Computed values

CaNi2GeSi [P4/nmm] | HSE06 | K_0 112 GPa
TiPt3Ag2 [No. 65] | PET-OMAD-S (machine-learned potential) | K_0 186 GPa
Sr2CdPBi [Cmc21] | MACE-MPA-0+D3(BJ) (machine-learned potential) | K_0 40 GPa
La6Co2Ni [No. 162] | r²SCAN | K_0 21 GPa
BaSrMg2Ag2 [No. 63] | PET-MAD-S 1.6 (machine-learned potential) | K_0 30 GPa
CaLa2O4 [No. 227] | MACE-MPA-0 (machine-learned potential) | K_0 85 GPa
Lu2VNiO6 [No. 148] | MACE-MPA-0 (machine-learned potential) | K_0 140 GPa
Mn2N [No. 194] | GGA-PBEsol | K_0 353 GPa